Calculated properties

Calculations on Co2Ga3 in P-3m1 with HSE12s yield an elastic constant C33 of 338.2 GPa, an elastic constant C44 of 38.07 GPa and a Poisson's ratio (Hill average) of 0.339.

Calculations on a neutral chromium-site vacancy in rhombohedral La$_{2}$CoCrO$_{6}$ in R$\bar{3}$, no. 148 (40-atom supercell, elemental reference states) with r²SCAN (remark: doubtful: it includes the strain energy of another functional's geometry) yield a formation energy of 3.7 eV.

Calculations on a (10$\bar{1}$0) slab of hexagonal NiWP$_{2}$ in P6$_{3}$/mmc, no. 194 (film thickness 8.6 Å) with PBEsol+DMFT yield a largest lasting moment of a d shell in the paramagnet of 0.050 μB, a largest instantaneous moment of a d shell of 1.006 μB and a mass enhancement of the quasiparticles of 1.070.

Calculations on a (100) slab of tetragonal In$_{2}$GaAlTe$_{4}$ in I$\bar{4}$2m, no. 121 (film thickness 4.1 Å) with HISS (remark: doubtful: it includes the strain energy of another functional's geometry) yield a surface energy of 0.2 J/m2.